{"compound": "orthorhombic tungsten dichloride dioxide (WO₂Cl₂)", "space_group": "No. 26", "system": "Se dopant on a Cl site", "method": "r2SCAN+rVV10 with HSE06 band edges", "remark": "further charges may be stable", "transition level above valence band (0/-1) [eV]": 2.28, "transition level below conduction band (0/-1) [eV]": 0.92}
{"compound": "anti-ThCr2Si2-type BiGd₂O₂", "system": "neutral O vacancy, μ_O at the O-rich limit", "method": "DFT-r2SCAN", "formation energy [eV]": 6.22}